Crystal  Case  Theory  Remark  H − H(separated reactants) at 298 K [kJ mol⁻¹]
intermediate of the gas-phase oxidative addition MoCp(CO)(NO) + H2 → MoH2Cp(CO)(NO)  total spin 0, having both the existing and the new bonds  PW6B95-D3(BJ)//ωB97X-D3(BJ) (ωB97X-V for some structures)  not checked against measurements  -107.0